DFT results

[PET-MAD-S 1.6 (machine-learned potential)] ordered LiTa0.5Nb0.5O3 (R3, #146): excess enthalpy over a mechanical mixture of R3c LiTaO3 and R3c LiNbO3 = 2.136 meV/atom